## MoSi₂(001)/Pca2_1-Hf₀.₅Zr₀.₅O₂(001)/MoSi₂(001) junction in short circuit with Si termination of both electrodes, 8 cation planes thick, ordered alloy, tetragonal MoSi2 strained to fit the film, abrupt single-domain model, polarization counted from cubic fluorite, polarized from bottom to top, with one O moved from the film's outermost layer into the electrode at the top interface, one per 53 Å², neutral cell
PBEsol with a finer k-mesh on r2SCAN+rVV10 geometries results
remark: not checked against measurements; an unfinished lab check has two electrodes in the wrong order
energy cost of moving the O atom from the film into the electrode: 3.86 eV

## WSi₂(001)/Pca2_1-Hf₀.₅Zr₀.₅O₂(001)/WSi₂(001) junction in short circuit with Si termination of both electrodes, 8 cation planes thick, ordered alloy, tetragonal WSi2 strained to fit the film, abrupt single-domain model, polarization counted from cubic fluorite, polarized from bottom to top, with one O moved from the film's outermost layer into the electrode at the bottom interface, one per 53 Å², neutral cell
PBEsol on r2SCAN+rVV10 geometries results
remark: not checked against measurements; an unfinished lab check has two electrodes in the wrong order
energy cost of moving the O atom from the film into the electrode: 3.47 eV

## (001)-oriented polar orthorhombic Hf₀.₅Zr₀.₅O₂ (space group Pca2_1) between short-circuited (111)-oriented platinum electrodes, 8 cation planes thick, ordered alloy, fcc Pt strained to fit the film, abrupt single-domain model, polarization counted from cubic fluorite, polarized from bottom to top, with one O moved from the film's outermost layer into the electrode at the bottom interface, one per 53 Å², neutral cell
PBEsol with a finer k-mesh on r2SCAN+rVV10 geometries results
remark: not checked against measurements; the electrode is strained by up to 5.7%; an electrode reconstructed; an unfinished lab check has two electrodes in the wrong order
energy cost of moving the O atom from the film into the electrode: 3.12 eV

## (001)-oriented polar orthorhombic Hf₀.₅Zr₀.₅O₂ (space group Pca2_1) between short-circuited (110)-oriented tungsten electrodes, 8 cation planes thick, ordered alloy, bcc W strained to fit the film, abrupt single-domain model, polarization counted from cubic fluorite, polarized from bottom to top, with one O moved from the film's outermost layer into the electrode at the bottom interface, one per 79 Å², neutral cell
PBEsol with a finer k-mesh on r2SCAN+rVV10 geometries results
remark: not checked against measurements; the moved atom left the layer that it was put in; an unfinished lab check has two electrodes in the wrong order
energy cost of moving the O atom from the film into the electrode: 3.35 eV

## CoSi₂(001)/Pca2_1-Hf₀.₅Zr₀.₅O₂(001)/CoSi₂(001) junction in short circuit with Co termination of both electrodes, 8 cation planes thick, ordered alloy, fluorite-type CoSi2 strained to fit the film, abrupt single-domain model, polarization counted from cubic fluorite, polarized from bottom to top, with one O moved from the film's outermost layer into the electrode at the bottom interface, one per 53 Å², neutral cell
PBEsol on r2SCAN+rVV10 geometries results
remark: not checked against measurements; the electrode is strained by up to 5.1%; an unfinished lab check has two electrodes in the wrong order
energy cost of moving the O atom from the film into the electrode: 2.52 eV

## (001)-oriented polar orthorhombic Hf₀.₅Zr₀.₅O₂ (space group Pca2_1) between short-circuited (110)-oriented molybdenum electrodes, 8 cation planes thick, ordered alloy, bcc Mo strained to fit the film, abrupt single-domain model, polarization counted from cubic fluorite, polarized from bottom to top, with one O moved from the film's outermost layer into the electrode at the bottom interface, one per 79 Å², neutral cell
RPBE on r2SCAN+rVV10 geometries results
remark: not checked against measurements; the moved atom left the layer that it was put in; an unfinished lab check has two electrodes in the wrong order
energy cost of moving the O atom from the film into the electrode: 2.44 eV